First-principles data

1. Cu3SbS4 (space group P-43m): optB88-vdW ν_VRH 0.377, speed of sound (longitudinal, polycrystalline) 4.531 km/s, aggregate shear-wave velocity VS 2.012 km/s, θD from the mean sound velocity 246.9 K
2. cesium palladium hydride Cs2PdH6 (space group Fm-3m): PBEsol ν_VRH 0.320, speed of sound (longitudinal, polycrystalline) 2.411 km/s, aggregate shear-wave velocity VS 1.241 km/s, θD from the mean sound velocity 154.1 K
3. gadolinium copper silver oxide Gd3Cu2AgO6 (space group C2/m): PBEsol ν_VRH 0.383, speed of sound (longitudinal, polycrystalline) 4.803 km/s, aggregate shear-wave velocity VS 2.095 km/s, θD from the mean sound velocity 279.1 K
4. Al-Sc-Zr compound AlScZr2 (space group Pmm2): PBEsol ν_VRH 0.307, speed of sound (longitudinal, polycrystalline) 5.171 km/s, aggregate shear-wave velocity VS 2.729 km/s, θD from the mean sound velocity 331.5 K
5. titanium tantalum nitride Ti3TaN (space group Pm-3m): r²SCAN ν_VRH 0.280, speed of sound (longitudinal, polycrystalline) 6.394 km/s, aggregate shear-wave velocity VS 3.537 km/s, θD from the mean sound velocity 481.3 K
6. hafnium tungsten carbide Hf3WC4 (space group Pm-3m): GAM ν_VRH 0.217, speed of sound (longitudinal, polycrystalline) 6.084 km/s, aggregate shear-wave velocity VS 3.659 km/s, θD from the mean sound velocity 531.8 K
7. sodium hydride NaH (space group Fm-3m): PET-OMAD-S (machine-learned potential) ν_VRH 0.179, speed of sound (longitudinal, polycrystalline) 5.680 km/s, aggregate shear-wave velocity VS 3.552 km/s, θD from the mean sound velocity 485.8 K
8. NaCl-type CaSe: LDA ν_VRH 0.230, speed of sound (longitudinal, polycrystalline) 5.162 km/s, aggregate shear-wave velocity VS 3.057 km/s, θD from the mean sound velocity 347.8 K
9. Sr2AgMg (space group Amm2): PBEsol ν_VRH 0.321, speed of sound (longitudinal, polycrystalline) 3.141 km/s, aggregate shear-wave velocity VS 1.613 km/s, θD from the mean sound velocity 166.3 K
10. pyrite-type IrO2: r²SCAN ν_VRH 0.296, speed of sound (longitudinal, polycrystalline) 6.473 km/s, aggregate shear-wave velocity VS 3.482 km/s, θD from the mean sound velocity 540.5 K
11. Ti6ZnSi (space group Pm-3): PBEsol ν_VRH 0.273, speed of sound (longitudinal, polycrystalline) 6.582 km/s, aggregate shear-wave velocity VS 3.675 km/s, θD from the mean sound velocity 490.8 K
12. double perovskite Ba2ScSbO6: PBEsol ν_VRH 0.237, speed of sound (longitudinal, polycrystalline) 6.600 km/s, aggregate shear-wave velocity VS 3.876 km/s, θD from the mean sound velocity 534.0 K
13. zinc-blende MgSe (space group F-43m), at 0.5 GPa: PBEsol ν_VRH 0.366, speed of sound (longitudinal, polycrystalline) 4.593 km/s, aggregate shear-wave velocity VS 2.114 km/s, θD from the mean sound velocity 239.7 K
14. Pb3SrO4 (space group Pm-3m): SevenNet-l3i5 (machine-learned potential) ν_VRH 0.307, speed of sound (longitudinal, polycrystalline) 3.804 km/s, aggregate shear-wave velocity VS 2.007 km/s, θD from the mean sound velocity 255.2 K
15. Ba-La-Zn-Sn compound BaLaZn2Sn2 (space group P-3m1): PBEsol ν_VRH 0.237, speed of sound (longitudinal, polycrystalline) 3.833 km/s, aggregate shear-wave velocity VS 2.250 km/s, θD from the mean sound velocity 245.0 K
16. MgTiRhTl (space group F-43m): r²SCAN ν_VRH 0.423
17. V3Ni (space group Pm-3n): r²SCAN ν_VRH 0.293, speed of sound (longitudinal, polycrystalline) 7.085 km/s, aggregate shear-wave velocity VS 3.831 km/s, θD from the mean sound velocity 548.5 K
18. magnesium tantalum carbide MgTa3C (space group Pm-3m): LDA ν_VRH 0.443, speed of sound (longitudinal, polycrystalline) 4.412 km/s, aggregate shear-wave velocity VS 1.409 km/s, θD from the mean sound velocity 191.0 K
19. calcium lanthanum silicide CaLaSi2 (space group Amm2): PBEsol ν_VRH 0.234, speed of sound (longitudinal, polycrystalline) 5.477 km/s, aggregate shear-wave velocity VS 3.227 km/s, θD from the mean sound velocity 369.9 K